Computed values

crystal & symmetry & system & theory & result \\
\hline
CuHf2H2 & I4/mmm, tetragonal & - & DFT-PBEsol & ρλ figure of merit for basal-plane transport 8.991 10⁻¹⁶ Ω m²; ρλ product along [001] 12.36 10⁻¹⁶ Ω m²; isotropic Poisson ratio (VRH) 0.351; longitudinal wave velocity of the polycrystalline aggregate 4.218 km s⁻¹; isotropic aggregate VS 2.021 km s⁻¹; Debye temperature from elastic wave velocities 297.9 K \\
CuAg & I41/amd, tetragonal & - & DFT-r2SCAN & ρλ figure of merit for basal-plane transport 7.599 10⁻¹⁶ Ω m²; ρλ product along [001] 7.523 10⁻¹⁶ Ω m² \\
ZrPt2Cu & I4/mmm & on the lattice of TiPt2Cu & DFT-r2SCAN & ρλ figure of merit for basal-plane transport 18.83 10⁻¹⁶ Ω m²; ρλ product along [001] 7.867 10⁻¹⁶ Ω m² \\
Ta3Ti2 & R-3m, rhombohedral & - & DFT-PBEsol & ρλ figure of merit for basal-plane transport 5.973 10⁻¹⁶ Ω m²; ρλ product along [001] 6.027 10⁻¹⁶ Ω m²; isotropic Poisson ratio (VRH) 0.379; longitudinal wave velocity of the polycrystalline aggregate 4.303 km s⁻¹; isotropic aggregate VS 1.897 km s⁻¹; Debye temperature from elastic wave velocities 247.2 K \\
TaNi2Cu & I4/mmm & - & DFT-r2SCAN & ρλ figure of merit for basal-plane transport 24.02 10⁻¹⁶ Ω m²; ρλ product along [001] 20.20 10⁻¹⁶ Ω m² \\
Rh2ZnGe & P4/mmm & - & DFT-r2SCAN & ρλ figure of merit for basal-plane transport 12.03 10⁻¹⁶ Ω m²; ρλ product along [001] 22.77 10⁻¹⁶ Ω m² \\
YAgCa2 & P4mm, tetragonal & in the unit cell of Ca2MgY & DFT-r2SCAN & ρλ figure of merit for basal-plane transport 20.06 10⁻¹⁶ Ω m² \\
Cu3Zn & P-6m2 & - & DFT-PBEsol & ρλ figure of merit for basal-plane transport 7.299 10⁻¹⁶ Ω m²; ρλ product along [001] 7.380 10⁻¹⁶ Ω m² \\
GaNbN2 & P3m1, trigonal & - & DFT-r2SCAN & ρλ figure of merit for basal-plane transport 17.03 10⁻¹⁶ Ω m²; ρλ product along [001] 13.10 10⁻¹⁶ Ω m² \\
NiYSi2 & R-3m, rhombohedral & - & r²SCAN+rVV10 & ρλ figure of merit for basal-plane transport 15.01 10⁻¹⁶ Ω m²; ρλ product along [001] 17.27 10⁻¹⁶ Ω m² \\
Ba (barium) & Im-3m, cubic & +3% biaxial strain parallel to (001), zero out-of-plane strain & DFT-r2SCAN & ρλ figure of merit for basal-plane transport 28.08 10⁻¹⁶ Ω m²; ρλ product along [001] 29.75 10⁻¹⁶ Ω m²; energy relative to the unstrained structure 6.289 meV atom⁻¹; ⟨σ∥⟩ (tension positive) 0.501 GPa \\
L1₁-ordered CuPt & - & - & r²SCAN+SOC & ρλ figure of merit for basal-plane transport 7.145 10⁻¹⁶ Ω m²; ρλ product along [001] 17.33 10⁻¹⁶ Ω m² \\